When Ca₇Co₄Sn₁₃ (space group P4/m, no. 83) is calculated with DFT (r2SCAN), the DOS at the Fermi level is 0.47 per eV per atom. When B₂CHoRh₂ (space group I4/mmm, no. 139) is calculated with DFT (r2SCAN), the DOS at the Fermi level is 0.33 per eV per atom. We ran DFT (r2SCAN) on Al₂ScZn₂ (space group I4/mmm, no. 139) and found that its DOS at the Fermi level is 0.26 per eV per atom. We ran DFT (r2SCAN) on Au₄CaLa (space group I4̄m2, no. 119) and found that its DOS at the Fermi level is 0.41 per eV per atom. We ran DFT (r2SCAN) on Hf₃S₆Sc (space group C2/m, no. 12) and found that its DOS at the Fermi level is 0.47 per eV per atom. When MgPd₄Sn₅ (space group C2/m, no. 12) is calculated with DFT (r2SCAN), the DOS at the Fermi level is 0.35 per eV per atom. We ran DFT (r2SCAN) on FeRhPt6 (space group P4/mmm) and found that its DOS at the Fermi level is 0.99 per eV per atom. When L21 Ag₂GdIn is calculated with DFT (r2SCAN), the DOS at the Fermi level is 0.33 per eV per atom. When Zr4SnC2 (space group Cmcm) is calculated with DFT (r2SCAN), the DOS at the Fermi level is 0.39 per eV per atom. When Al₄Ta (space group I4/m, no. 87) is calculated with DFT (r2SCAN), the DOS at the Fermi level is 0.54 per eV per atom. We ran r²SCAN+rVV10 on SrTe₄Zr (space group Cmcm, no. 63) and found that its DOS at the Fermi level is 0.40 per eV per atom. When DyPt₂Si₂ (space group P4/nmm, no. 129) is calculated with DFT (r2SCAN), the DOS at the Fermi level is 0.44 per eV per atom. When NbRh₂Sn (space group I4/mmm, no. 139) is calculated with DFT (r2SCAN), the DOS at the Fermi level is 0.56 per eV per atom. When CRhZr₃ (space group Cmcm, no. 63) is calculated with DFT (r2SCAN), the DOS at the Fermi level is 0.91 per eV per atom. We ran DFT (r2SCAN) on FeGaGe (space group Fddd, no. 70) and found that its DOS at the Fermi level is 0.39 per eV per atom. We ran DFT (r2SCAN) on Ag₂GeMgSr (space group Imm2, no. 44) and found that its DOS at the Fermi level is 0.43 per eV per atom. We ran DFT (r2SCAN) on FSi₆₄ (space group P4̄3m, no. 215) and found that its DOS at the Fermi level is 0.10 per eV per atom. When CrMnNb (space group Imma, no. 74) is calculated with DFT (r2SCAN), the DOS at the Fermi level is 1.05 per eV per atom. When V5Ge2Si (space group I4/mcm) is calculated with DFT (r2SCAN), the DOS at the Fermi level is 0.46 per eV per atom. We ran r²SCAN+rVV10 on CrNiSe₂ (space group P2₁/c, no. 14) and found that its DOS at the Fermi level is 0.16 per eV per atom. We ran DFT (r2SCAN) on FeSi₂Zr₆ (space group P6̄2m, no. 189) and found that its DOS at the Fermi level is 0.94 per eV per atom. When AuScY₂ (space group Imm2, no. 44) is calculated with DFT (r2SCAN), the DOS at the Fermi level is 0.83 per eV per atom. When Mg₁₂Pt₇Sr₂ (space group P6̄, no. 174) is calculated with DFT (r2SCAN), the DOS at the Fermi level is 0.33 per eV per atom. When CaScRuO6 (space group P-31c) is calculated with DFT (r2SCAN), the DOS at the Fermi level is 0.27 per eV per atom. We ran DFT (r2SCAN) on CoGa₅Ir₆ (space group Immm, no. 71) and found that its DOS at the Fermi level is 0.15 per eV per atom. When Ru₂Y₂Zn (space group C2/c, no. 15) is calculated with DFT (r2SCAN), the DOS at the Fermi level is 0.62 per eV per atom. When Ag₉Mg₂Sn (space group P4/mmm, no. 123) is calculated with DFT (r2SCAN), the DOS at the Fermi level is 0.24 per eV per atom. When BiPdPt₅ (space group P4/mmm, no. 123) is calculated with DFT (r2SCAN), the DOS at the Fermi level is 0.87 per eV per atom. When MgNiSn (space group F4̄3m, no. 216) is calculated with DFT (r2SCAN), the DOS at the Fermi level is 0.50 per eV per atom. We ran DFT (r2SCAN) on GeMg₅Ni₆ (space group Immm, no. 71) and found that its DOS at the Fermi level is 0.59 per eV per atom. We ran r²SCAN+rVV10 on K₂OSb₂Sc₂ (space group I4/mmm, no. 139) and found that its DOS at the Fermi level is 0.016 per eV per atom. We ran DFT (r2SCAN) on Ge₄La₃Pt₂Zn₂ (space group Immm, no. 71) and found that its DOS at the Fermi level is 0.38 per eV per atom.